Simulation summary

[PET-OMAD-S+D3(BJ) (machine-learned potential)] hexagonal AlGa3B4N4P4 (P-6m2): C44 = 13.66 GPa
[PET-OMat-S (machine-learned potential)] tetragonal chromium phosphide Cr3P (I-42m): C44 = 106.6 GPa
[PET-OMAD-S (machine-learned potential)] rhombohedral ScNbCS (R3m): C44 = 111.5 GPa, Poisson's ratio from the Hill-averaged bulk and shear moduli = 0.246, longitudinal sound velocity vl (polycrystalline) = 7.247 km/s, shear sound speed (polycrystalline) = 4.207 km/s, Debye temperature from elastic wave velocities = 578.5 K
[PET-MAD-S 1.6 (machine-learned potential)] tetragonal magnesium copper tin telluride MgCu2SnTe4 (I-4): C44 = 25.40 GPa, Poisson's ratio from the Hill-averaged bulk and shear moduli = 0.335, longitudinal sound velocity vl (polycrystalline) = 3.545 km/s, shear sound speed (polycrystalline) = 1.766 km/s, Debye temperature from elastic wave velocities = 189.8 K